{"formula": "Zn2Ti3Zr3Si", "sg": "P-62m", "xc": "PET-OMAD-S (machine-learned potential)", "elastic modulus C44 [GPa]": 48.78, "polycrystalline Poisson's ratio ν (Hill average)": 0.359, "longitudinal acoustic velocity (polycrystalline average) [km/s]": 4.934, "S-wave velocity of the polycrystalline material [km/s]": 2.314, "Debye temperature from elastic constants [K]": 298.1}